First-principles data

formula	case	method	remark	result
a-Al₂O₃ with a surface OH coverage of 7.2 per nm²	reaction [C6H5N]H* + HfCl4 → [C6H5N]HfCl3* + HCl at a full inhibitor layer of aniline (bound by aniline + OH* → C6H6N* + H2O; 4.5 per nm²), less one molecule per cell,, surface cell area 1.11 nm²	r²SCAN+rVV10	one patch of a glass that a learned potential made; the slab has a lower form	Bader partial charge on the reacting N atom in the transition-state structure -1.64 e; Bader partial charge on the reacting H atom in the transition-state structure 0.38 e; Bader partial charge on the reacting Hf atom in the transition-state structure 2.52 e; Bader partial charge on the reacting Cl atom in the transition-state structure -0.39 e
subsurface interstitial S under the Ni/Si-terminated NiSi(111) surface	axes b < a < c, 1.3 S atoms/nm², most stable site 2.15 to 4.3 Å deep	rev-vdW-DF2	this method missed its lab check on pure metals; a host atom moved far off its site; metastable, as a structure with a displaced host atom lies over 1 eV lower	absorption energy (μ_S = E(H₂S) − E(H₂), gas-phase references, exothermic negative) 3.11 eV; ΔE relative to on-surface S 4.48 eV